First-principles data

cubic ordered Ga0.875Al0.125 (space group No. 225) by r2SCAN -> interband ε2 at 3 eV 3.7, interband ε2 at 5 eV 0.75
monoclinic Mn2Rb3S4 (space group No. 15) by r2SCAN+rVV10 -> computed band gap 0.0 eV